Computed values

[TASK] oxygen vacancy near the interface of silicon (001) with HfSiO4, 0.4 Å from the upper (001) face of Si, interface 1, into amorphous HfSiO4 (remark: one site in one model; one charge is only metastable; a lower structure may be missing; the same calculation in HSE06 missed its lab check): Fermi energy relative to the Si VBM at which charge states +2 and +1 are equally stable = -0.41 eV, Fermi energy relative to the Si VBM at which charge states +2 and 0 are equally stable = -0.40 eV
[r²SCAN] interstitial O near the interface of SiO2 on Si(001), 0.4 Å into the Si from interface 1, bonded to 2 Si at charge +2, bonded to 2 Si at charge -2 (remark: one site in one model; one charge is only metastable; includes a wider rearrangement of the stack; its rebonding leaves an atom further out short of a bond; the defect moves or rebonds away from this site; the same calculation in HSE06 missed its lab check): Fermi energy relative to the Si VBM at which charge states 0 and -1 are equally stable = 2.84 eV, Fermi energy relative to the Si VBM at which charge states 0 and -2 are equally stable = 1.94 eV